Calculated properties

V₄Ni₂O₉ (Cc, no. 9), element: V / PBEsol+U+V (U and V by linear response) / largest moment of an atom by PBEsol+U+V: 1.67 μB
Ruddlesden–Popper Sr3V2O7 (I4/mmm), element: V / PBEsol+U+V (U and V by linear response) / largest moment of an atom by PBEsol+U+V: 0.78 μB
MoV₃O₆ (R3, no. 146), element: Mo / PBEsol+U+V (U and V by linear response) / largest moment of an atom by PBEsol+U+V: 1.65 μB